Computed values

Ti3Ru2 [#123], (110) facet, 4.3 Å slab / vdW-DF-cx / work function Φ 3.89 eV
Ge3C, (11-20) thin film, t_film ≈ 7 Å, surface ∥ parent {110}_cubic, outermost Ge → Sn / PBEsol / mean nearest-neighbour distance 2.103 Å / height difference Δz between the highest and lowest atoms 7.386 Å / substituent–host nearest-neighbor distance in the film 2.678 Å
Mg2PdBi [#123] / MS-B86bl / electronic DOS in a window of about ±0.4 eV centered on the Fermi energy 0.351 states/eV per atom
Ti3NbS8 [#164] / optPBE-vdW / cell volume per atom 19.9 A^3/atom
HfTe [#187], (11-20) facet, 5.5 Å slab / r²SCAN / electronic DOS in a window of about ±0.2 eV centered on the Fermi energy 0.688 states/eV per atom
Ca2Cr3O8 [#12] / r²SCAN / electronic DOS in a window of about ±0.4 eV centered on the Fermi energy 0.358 states/eV per atom / spin polarisation near the Fermi level 100 % / maximum local spin moment 2.228 μB
RbBe2F5 [#5] / r2SCAN+D3(BJ) / average high-frequency dielectric constant 1.865 / isotropically averaged refractive index n(λ → ∞) 1.366; vs measured: RbBe2F5 (phase not stated): refractive index = 1.332 (mean index)
Y6Rh5Ga [#71], (001) facet, 21.7 Å slab / r²SCAN / work function Φ 3.35 eV
Ta4VN5 [P-6m2], neutral V vacancy, 40-atom cell, from the pure elements / BEEF-vdW (remark: doubtful: it includes the strain energy of another functional's geometry) / defect formation energy 3.58 eV
CuZrF6 [#12], (001) facet, 4.1 Å slab / HSE06 (remark: doubtful) / magnetic moment per atom 0.12 μB per atom
TaMoN2 [#3] / LDA / electronic DOS in a window of about ±0.4 eV centered on the Fermi energy 0.386 states/eV per atom
Sb4Te4SeS3 [#1] / PET-OMAD-S+D3(BJ) (machine-learned potential) / E_form -0.18 eV per atom
In3Ga4AlN8 [P3m1], neutral In vacancy (site 1 of 3), 48-atom cell / r2SCAN50 / total spin moment ms of the cell 3 μB / maximum local spin moment 0.681 μB
stannite-type Cu2ZnSnSe4, yttrium incorporated on the tin sublattice, 1-in-4 replacement / LDA (remark: doubtful: it includes the strain energy of another functional's geometry) / substitutional energy -2.44 eV
MoPt2Si3 [#26], copper incorporated on the platinum sublattice (10-fold site), 1-in-8 replacement / HSE06 / substitutional energy 1.91 eV
CdGa4O7 [#15], mercury incorporated on the gallium sublattice (site 2 of 2), 1-in-8 replacement / r²SCAN / substitutional energy 6.34 eV
Nb6RuIn [#200] / PBEsol / electronic DOS in a window of about ±0.4 eV centered on the Fermi energy 0.786 states/eV per atom
Cu2AlBS4 [I-4], (100) surface, 5.1 Å film / PBEsol (remark: doubtful: the cells may differ in a second way, such as a distortion that only some of them made, so their differences needn't come from the stated change) / surface energy γ 0.86 J m-2
FeAsO4 [C2], Mn substituting for Fe, 1 in 4 / PBEsol+SOC / total spin moment ms of the cell 0.999 μB / maximum local spin moment 3.888 μB / maximum absolute site-resolved orbital moment m_orb 0.033 μB
Ti6Si2CF6 [#162] / r2SCAN+D3(BJ) / effective mass of electrons 0.91 m₀
CaAuAl [P4/nmm], (100) surface, 10.7 Å film / r2SCAN+SOC / surface energy γ 1.02 J m-2
CrIr3 [Pm-3m] / OFR2 (remark: doubtful: the average over energy may be far from the value at the Fermi level itself, and can even change the other way) / electronic DOS in a window of about ±0.4 eV centered on the Fermi energy 0.728 states/eV per atom / spin polarisation near the Fermi level 36.63 %
LaSc2Al3 [#123], (110) facet, 12.2 Å slab / LDA / electronic DOS in a window of about ±0.2 eV centered on the Fermi energy 0.689 states/eV per atom
SrPtAs [#109] / PBEsol / electronic DOS in a window of about ±0.4 eV centered on the Fermi energy 0.411 states/eV per atom
CdIn2O4 [#141], thallium incorporated on the cadmium sublattice, 1-in-4 replacement / HSE06 (remark: doubtful: it includes the strain energy of another functional's geometry) / substitutional energy 1.65 eV
CoNiCu3Al5 [#99], (110) facet, 8.2 Å slab / LDA / theoretical VBM–CBM gap 0.00 eV
SrCaI4 [#10], tellurium incorporated on the iodine sublattice (next to 1 Ca and 2 Sr), 1-in-16 replacement / DD-RSH-CAM / theoretical widest band gap in the vicinity of the Fermi level 2.713 eV / theoretical energy gap between occupied and unoccupied states 2.565 eV / total spin moment ms of the cell 1 μB / maximum local spin moment 0.582 μB
Nb6AlGa [#200] / rSCAN / cell volume per atom 17.2 A^3/atom
ZnGeO3 [#62], (100) facet, 7.6 Å slab / r²SCAN / IP 6.90 eV
Mg3Y2Sc [#123] / PBEsol / lowest zone-center optical phonon frequency (negative if imaginary) 90.41 1/cm
Ge11Si5 [#8], antimony incorporated on the germanium sublattice (site 8 of 11), 1-in-33 replacement / r²SCAN / unit cell dimension a 6.873 Å / unit-cell parameter b 3.980 Å / c 25.93 Å / ⟨d⟩ from the doped site to its 4 NNs 2.602 Å / atomic volume change ΔΩ/Ω0 1.111 %
YbPb [#123], neutral lead vacancy, supercell size: 32 atoms, chemical potential limit: Pb-rich / PBEsol / defect formation energy 1.57 eV